Computed values

Ti2C (dititanium carbide) (I41/amd), O-for-C substitution, 1 in 8 | GGA-PBEsol | energy of substitution -3.47 eV
HfNi2ZnAl4 (I4/mmm), Ti-for-Hf substitution, 1 in 4 | GGA-PBEsol | energy of substitution 0.09 eV
wurtzstannite copper zinc silicon selenide, Ni-for-Cu substitution, 1 in 8 | HSE | energy of substitution -0.09 eV
TaRh6Pt5 (Cmmm), Au-for-Pt substitution (site 2 of 3), 1 in 15 | BEEF-vdW (remark: doubtful: it includes the strain energy of another functional's geometry) | energy of substitution 0.90 eV
Ga6AsSb5 (R3), Si-for-Ga substitution (site 4 of 4), 1 in 12 | HSE (remark: doubtful: it includes the strain energy of another functional's geometry) | energy of substitution 1.60 eV
Ga3Al2P4Sb (Cm), Sn-for-Al substitution (next to 4 P), 1 in 6 | HSE (remark: doubtful: it includes the strain energy of another functional's geometry) | energy of substitution 2.52 eV
Hf4InN3 (P63/mmc), O substituting for N (site 2 of 2), 1 in 18 | SCAN+rVV10 (remark: doubtful: it includes the strain energy of another functional's geometry) | energy of substitution -0.64 eV
MgMo2Si2 (P4/mbm), Ta substituting for Mo, 1 in 12 | r²SCAN | energy of substitution 0.05 eV
Sc3AlN2 (P63/mmc), O-for-N substitution, 1 in 16 | SevenNet-l3i5 (machine-learned potential) | energy of substitution -2.23 eV
pyrite-type GeN2, Te-for-Ge substitution, 1 in 8 | HSE (remark: doubtful: it includes the strain energy of another functional's geometry) | energy of substitution 5.91 eV
B5N4P (Imm2), Si-for-N substitution (site 2 of 2), 1 in 20 | GGA-PBEsol | energy of substitution 7.37 eV
LiAuC2 (P-6m2), Ag-for-Au substitution, 1 in 12 | GGA-PBEsol | energy of substitution 0.58 eV
Ruddlesden–Popper Sr3Ti2O7 (I4/mmm), Ni substituting for Ti, 1 in 4 | LDA (remark: doubtful: it includes the strain energy of another functional's geometry) | energy of substitution 7.94 eV
LaIrSiP (P4/nmm), Cu-for-Ir substitution, 1 in 8 | optB88-vdW (remark: doubtful: it includes the strain energy of another functional's geometry) | energy of substitution 1.79 eV
CaYCuSTe2 (Cmcm), Sr-for-Ca substitution, 1 in 6 | GGA-PBEsol | energy of substitution -0.30 eV
HfCu4Al (F-43m), Ag-for-Cu substitution, 1 in 16 | LDA (remark: doubtful: it includes the strain energy of another functional's geometry) | energy of substitution 0.70 eV
Cd3ZnS2Te2 (Pmm2), P-for-Te substitution (next to 2 Cd and 2 Zn), 1 in 8 | HSE | energy of substitution 1.72 eV
Fe2TlS2 (I4/mmm), Mn-for-Fe substitution, 1 in 10 | LDA (remark: doubtful: it includes the strain energy of another functional's geometry) | energy of substitution 0.07 eV
hexagonal perovskite Ba5Ta4O15, Sc-for-Ba substitution (site 1 of 3), 1 in 5 | HSE | energy of substitution 2.08 eV
TaWS2Se2 (Pm), Br-for-Se substitution (site 1 of 4), 1 in 8 | LDA (remark: doubtful: it includes the strain energy of another functional's geometry) | energy of substitution -0.12 eV
CdSnZnO3 (P21/m), Li-for-Zn substitution, 1 in 4 | r2SCAN+rVV10 | energy of substitution -0.17 eV
LiFeAl2O6 (C2/m), Ru substituting for Fe, 1 in 5 | r²SCAN (remark: not the ground state; doubtful: two programs disagree under PBEsol) | energy of substitution 0.96 eV
Hf4AlP (I422), Zr substituting for Hf, 1 in 16 | HSE (remark: doubtful: it includes the strain energy of another functional's geometry) | energy of substitution -0.12 eV
Bi5SbS4Te5 (P3m1), As-for-S substitution (site 1 of 4), 1 in 12 | PET-OMat-S+D3(BJ) (machine-learned potential) | energy of substitution 0.98 eV